- Ru (space group P6_3/mmc, no. 194), randomly distributed substitutional Mn on Ru sites, defect-to-lattice-site ratio 3.1:100, initial spin moments aligned parallel: PBEsol typical Mn–Mn nearest-neighbor distance 3.69 Å, typical distance d(Mn–Ru) to the closest Ru atom 2.58 Å, typical Ru–Ru nearest-neighbor distance 2.61 Å